reaction Ir(C2H4)2(acac)(g) + 7 H2O(g) → Ir(s) + 9 CO(g) + 29/2 H2(g), acac: acetylacetonate
functional: RPBE//rev-vdW-DF2
remark: this method missed its lab check, putting depositions too far uphill
ΔE_rxn (electronic): 12.79 eV
reaction free energy ΔG(T = 200 °C, pi = 1 bar for each gas): -0.17 eV
reaction free energy ΔG(T = 300 °C, pi = 1 bar for each gas): -2.21 eV
reaction free energy ΔG(T = 400 °C, pi = 1 bar for each gas): -4.27 eV

chd* → cyclo[CH2CHCHCHCHCH]* + H* on the (110) facet of Mo precovered with 10.7 O per square nanometre, 1.12 nm² cell, chd: 1,3-cyclohexadiene
functional: rev-vdW-DF2
remark: this method missed its lab check on clean surfaces' barriers; the layer has a lower arrangement that the search missed; the layer rearranges into a higher form than its reference, and a lower one may exist
difference in gas-referenced transition-state energy between the covered and clean surfaces (covered − clean): 0.66 eV

Si dangling bond with three C back bonds near the interface of SiO2 on 4H-SiC{0001} polar faces, 0.8 Å into the 4H-SiC from interface 1, the Si face, (0001), of 4H-SiC against SiO2, total charge 0, reaction: Si• + H2S → Si-SH + H
functional: r2SCAN + harmonic transition-state theory
remark: one path at one site in one model; more than one step, with one saddle converged; only H's modes are counted; no tunnelling; not checked against measurements
forward-rate isotope ratio, H over D, at T = 125 °C: 4.9
forward-rate isotope ratio, H over D, at T = 400 °C: 2.5

bare monoclinic HfO2(001), ordered monolayer of the sulfonic acid C10H5F17O3S (R-SO3H → RSO3* + H*, R = 1H,1H,2H,2H-perfluorodecyl, H* on a surface anion), 1.9 molecules per nm², 1 per cell
functional: rev-vdW-DF2
remark: this kind of calculation missed its lab check; such changes were mostly too negative; the surface may rebuild to a lower form; includes a rearrangement of the surface
ΔWF upon coating (vacuum-level offset, band bending not included): -0.32 eV